a slab model of the antipolar orthorhombic Pbca Hf₀.₅Zr₀.₅O₂ (011) surface (free-standing, 8 cation layers) (indexed on a 10.0 × 5.2 × 5.1 Å cell, Hf and Zr in alternate planes, with 3 H2O taken up on each face per 73 Å² cell) was studied in r2SCAN+rVV10 (remark: not checked against measurements; sensitive to the arrangement of H), where its mean bond distance from O to its 3 nearest-neighbor cations at the surface where the vacuum level is lower equals 2.12 angstrom, its average QTAIM atomic charge of O coordinated to 3 cations at the surface with the lower vacuum level equals -1.32 e, its mean d(cation–OH) for OH bonded to 1 cation on the face with lower E_vac equals 1.99 angstrom, its average OH Bader charge on the termination with the lower vacuum level (species bound to 1 cation) equals -0.67 e, its average cation–OH bond length for OH coordinated to 2 cations on the lower-vacuum-level face equals 2.16 angstrom and its atoms-in-molecules (AIM) charge averaged over OH species bonded to 2 cations on the face with the lower-lying vacuum level equals -0.69 e.